First-principles data

Calculations on C4H6N4O3Se2 [P-1, triclinic] with SevenNet-l3i5+D3(BJ) (machine-learned potential) yield an E_form of -0.17 eV/atom.
Calculations on gallium selenide [F-43m, cubic] with PBEsol yield an E_form of -0.16 eV/atom. Experiment gives GaSe (phase not stated) a formation enthalpy of -35 kcal/mol (298 K, combustion calorimetry).
With WC, we obtain for CsRbNiF5 [Imm2, orthorhombic] (remark: doubtful: it includes the strain energy of another functional's geometry) an E_form of -2.35 eV/atom.
With PET-OMat-S (machine-learned potential), we obtain for NiBeZn2S4 [I-42m, tetragonal] an E_form of -0.65 eV/atom.
With HSE06, we obtain for YPd5S [P4/mmm, tetragonal] (remark: doubtful: it includes the strain energy of another functional's geometry) an E_form of -0.77 eV/atom.
With LDA, we obtain for Cu5Pt3 [P4/mmm, tetragonal] (remark: doubtful: it includes the strain energy of another functional's geometry) an E_form of -0.10 eV/atom.
With r2SCAN, we obtain for FePt6Pd [I4/mmm, tetragonal] (remark: doubtful: it includes the strain energy of another functional's geometry) an E_form of -0.14 eV/atom.
Calculations on Sr2CoH5 [I4mm] with LDA yield an E_form of -0.72 eV/atom.
With OFR2, we obtain for InSnBi [Cm, monoclinic] (remark: doubtful: it includes the strain energy of another functional's geometry) an E_form of 0.08 eV/atom.
Calculations on BaCa2Cu2Ga2 [R-3m, rhombohedral] with r2SCAN yield an E_form of -0.29 eV/atom.
Calculations on HfCr2AlC2 [P63/mmc, hexagonal] with PBEsol yield an E_form of -0.37 eV/atom.
Calculations on TiCoCuIr [F-43m, cubic] with PBEsol yield an E_form of -0.16 eV/atom.